First-principles data

| formula | space group | theory | mass per unit volume [g/cc] | avg. NN distance r_NN [Å] | a [Å] | mean distance d_avg of the 8 nearest atoms from the Hg site [Å] | experiment |
|---|---|---|---|---|---|---|---|
| CsCl-type CaHg | Pm-3m | DFT (r2SCAN) | 7.552 | 3.251 | 3.754 | 3.251 | a = 3.759 Å (CsCl type) |